DFT results

- Na2LaPuS4 (P2/m): r2SCAN net spin moment 0.62 μB/atom
- Fe5Ga2B2 (Cmce): r2SCAN net spin moment 0.00 μB/atom
- CaCu2F12 (P-4m2): r²SCAN+rVV10 net spin moment 0.00 μB/atom
- Zr2Nb3Fe (R-3m): r2SCAN net spin moment 0.00 μB/atom